Computed values

vdW-DF2 predicts that elemental fluorine in R-3m, No. 166 (4 GPa) (remark: doubtful) has a hole mass (harmonic mean over directions) of 2.494 m_e.